## Al7BN8 (Cm), Sb on Al's site, an ordered alloy, on the 4b site with 4 N neighbours at a mean 1.90 Å
r2SCAN results
no. of unpaired e⁻ (charge +2): 0.0
no. of unpaired e⁻ (charge +1): 1
no. of unpaired e⁻ (charge 0): 0.0
no. of unpaired e⁻ (charge -2): 0.0
no. of unpaired e⁻ (charge -3): 1
on-site magnetic moment of Sb in the +1 charge state, integrated over the PAW sphere: 0.14 μB

## sinoite (disilicon dinitride oxide), Mn_i
r2SCAN results
remark: a lower state may be missing
no. of unpaired e⁻ (charge +2): 5
no. of unpaired e⁻ (charge +1): 4
no. of unpaired e⁻ (charge -1): 4
no. of unpaired e⁻ (charge -2): 1
on-site magnetic moment of Mn in the +2 charge state, integrated over the PAW sphere: 4.54 μB
on-site magnetic moment of Mn in the +1 charge state, integrated over the PAW sphere: 3.73 μB

## rhombohedral germanium telluride, As_Ge
r2SCAN+rVV10 results
no. of unpaired e⁻ (charge +1): 0.0
no. of unpaired e⁻ (charge 0): 1
on-site magnetic moment of As in the 0 charge state, integrated over the PAW sphere: 0.21 μB

## zinc-blende GeSi (F-43m), N on Ge's site
r2SCAN results
no. of unpaired e⁻ (charge 0): 1
no. of unpaired e⁻ (charge -1): 0.0
on-site magnetic moment of N in the 0 charge state, integrated over the PAW sphere: 0.05 μB

## 4H-SiC (P63mc), Ga on Si's site, on the 2b site with 4 C neighbours at a mean 1.89 Å
r2SCAN results
no. of unpaired e⁻ (charge 0): 1
no. of unpaired e⁻ (charge -1): 0.0

## ceria (CeO2), Ti_i
r2SCAN results
remark: the spin is unsure; a lower state may be missing
no. of unpaired e⁻ (charge +4): 0.0
no. of unpaired e⁻ (charge +2): 2
on-site magnetic moment of Ti in the +2 charge state, integrated over the PAW sphere: 1.11 μB

## h-boron nitride (P6_3/mmc), Pd_i
r2SCAN+rVV10 results
remark: the spin is unsure; a lower state may be missing
no. of unpaired e⁻ (charge +2): 2
no. of unpaired e⁻ (charge +1): 1
no. of unpaired e⁻ (charge 0): 0.0
no. of unpaired e⁻ (charge -2): 0.0
on-site magnetic moment of Pd in the +2 charge state, integrated over the PAW sphere: 1.00 μB
on-site magnetic moment of Pd in the +1 charge state, integrated over the PAW sphere: 0.64 μB

## alpha-aluminum fluoride (R-3c), As_F
r2SCAN results
no. of unpaired e⁻ (charge -2): 0.0
on-site magnetic moment of As in the +3 charge state, integrated over the PAW sphere: 0.43 μB
on-site magnetic moment of As in the +1 charge state, integrated over the PAW sphere: 0.40 μB
on-site magnetic moment of As in the -1 charge state, integrated over the PAW sphere: 0.41 μB

## calcium fluoride (Fm-3m), C_i
r2SCAN results
remark: the spin is unsure; a lower state may be missing
no. of unpaired e⁻ (charge +2): 0.0
no. of unpaired e⁻ (charge +1): 1
no. of unpaired e⁻ (charge 0): 2
no. of unpaired e⁻ (charge -1): 1
no. of unpaired e⁻ (charge -2): 2
no. of unpaired e⁻ (charge -3): 1

## rhombohedral molybdenum disulfide, N_i
r2SCAN+rVV10 results
remark: the spin is unsure; a lower state may be missing
no. of unpaired e⁻ (charge +1): 2
no. of unpaired e⁻ (charge 0): 1
no. of unpaired e⁻ (charge -1): 0.0
on-site magnetic moment of N in the +1 charge state, integrated over the PAW sphere: 0.08 μB
on-site magnetic moment of N in the 0 charge state, integrated over the PAW sphere: 0.02 μB

## zinc-blende InP (F-43m), Ir on In's site
r2SCAN+rVV10 results
remark: the spin is unsure
no. of unpaired e⁻ (charge +2): 0.0
no. of unpaired e⁻ (charge +1): 1
no. of unpaired e⁻ (charge 0): 0.0
no. of unpaired e⁻ (charge -1): 1
on-site magnetic moment of Ir in the +1 charge state, integrated over the PAW sphere: 0.35 μB
on-site magnetic moment of Ir in the -1 charge state, integrated over the PAW sphere: 0.38 μB

## tetragonal rutile tin dioxide, Ru_i
r2SCAN results
remark: the spin is unsure; a lower state may be missing
no. of unpaired e⁻ (charge +4): 2
no. of unpaired e⁻ (charge +3): 1
no. of unpaired e⁻ (charge +2): 0.0
on-site magnetic moment of Ru in the +4 charge state, integrated over the PAW sphere: 1.51 μB
on-site magnetic moment of Ru in the +3 charge state, integrated over the PAW sphere: 0.83 μB

## anatase TiO2 (I41/amd), interstitial Ru
r2SCAN results
remark: the spin is unsure; a lower state may be missing; the guest may have taken a host atom's site
no. of unpaired e⁻ (charge +5): 3
no. of unpaired e⁻ (charge +4): 2
on-site magnetic moment of Ru in the +5 charge state, integrated over the PAW sphere: 2.02 μB
on-site magnetic moment of Ru in the +4 charge state, integrated over the PAW sphere: 1.46 μB

## indium arsenide, Ti_i
r2SCAN+rVV10 results
remark: the spin is unsure; a lower state may be missing
no. of unpaired e⁻ (charge +3): 1
no. of unpaired e⁻ (charge +2): 2
on-site magnetic moment of Ti in the +3 charge state, integrated over the PAW sphere: 0.79 μB
on-site magnetic moment of Ti in the +2 charge state, integrated over the PAW sphere: 1.33 μB

## trigonal lithium niobate, Mg_Nb
r2SCAN results
remark: the spin is unsure
no. of unpaired e⁻ (charge +2): 1
no. of unpaired e⁻ (charge +1): 0.0
no. of unpaired e⁻ (charge -3): 0.0
on-site magnetic moment of Mg in the +2 charge state, integrated over the PAW sphere: 0.00 μB

## CuAu-ordered GaAlAs2 (P-4m2), Pt on Ga's site, an ordered alloy
r2SCAN results
remark: the spin is unsure
no. of unpaired e⁻ (charge +2): 1
no. of unpaired e⁻ (charge -2): 1
on-site magnetic moment of Pt in the +2 charge state, integrated over the PAW sphere: 0.26 μB
on-site magnetic moment of Pt in the -2 charge state, integrated over the PAW sphere: 0.36 μB

## monoclinic hafnium oxide (P2_1/c), W_i
r2SCAN results
remark: the spin is unsure; a lower state may be missing
no. of unpaired e⁻ (charge +6): 0.0
no. of unpaired e⁻ (charge +5): 1
no. of unpaired e⁻ (charge +3): 1
no. of unpaired e⁻ (charge +2): 0.0
no. of unpaired e⁻ (charge +1): 1
no. of unpaired e⁻ (charge 0): 0.0

## HZO (P-1), Cu_i, ordered phase of the alloy
r2SCAN results
remark: the spin is unsure; a lower state may be missing
no. of unpaired e⁻ (charge +3): 0.0
no. of unpaired e⁻ (charge +2): 1
no. of unpaired e⁻ (charge +1): 0.0
no. of unpaired e⁻ (charge -1): 0.0
on-site magnetic moment of Cu in the +2 charge state, integrated over the PAW sphere: 0.56 μB

## zirconia (Pca2_1), Na_Zr
r2SCAN results
remark: the spin is unsure
no. of unpaired e⁻ (charge 0): 1
no. of unpaired e⁻ (charge -1): 0.0
no. of unpaired e⁻ (charge -3): 0.0
on-site magnetic moment of Na in the 0 charge state, integrated over the PAW sphere: 0.00 μB

## zinc-blende ZnS (F-43m), Sb on S's site
r2SCAN results
remark: the spin is unsure
no. of unpaired e⁻ (charge +1): 2
no. of unpaired e⁻ (charge 0): 1
no. of unpaired e⁻ (charge -1): 0.0
on-site magnetic moment of Sb in the +1 charge state, integrated over the PAW sphere: 0.51 μB

## cubic Y2O3 (Ia-3), Ga on Y's site, on the 8a site with 6 O neighbours at a mean 2.28 Å
r2SCAN results
no. of unpaired e⁻ (charge +3): 1
no. of unpaired e⁻ (charge +2): 0.0
no. of unpaired e⁻ (charge +1): 1
no. of unpaired e⁻ (charge 0): 0.0
no. of unpaired e⁻ (charge -2): 0.0

## wurtzite CdS (P63mc), interstitial O
r2SCAN+rVV10 results
remark: the spin is unsure; a lower state may be missing
no. of unpaired e⁻ (charge +1): 1
no. of unpaired e⁻ (charge 0): 0.0
no. of unpaired e⁻ (charge -2): 0.0
on-site magnetic moment of O in the +1 charge state, integrated over the PAW sphere: 0.24 μB

## In3AlAs4 (P-43m), Ni_i, ordered phase of the alloy
r2SCAN+rVV10 results
remark: a lower state may be missing
no. of unpaired e⁻ (charge +1): 1
no. of unpaired e⁻ (charge 0): 0.0
on-site magnetic moment of Ni in the +1 charge state, integrated over the PAW sphere: 0.66 μB

## indium gallium zinc oxide (R3m), Bi_Zn
r2SCAN results
no. of unpaired e⁻ (charge +3): 0.0
no. of unpaired e⁻ (charge +2): 1
no. of unpaired e⁻ (charge +1): 0.0
on-site magnetic moment of Bi in the +2 charge state, integrated over the PAW sphere: 0.09 μB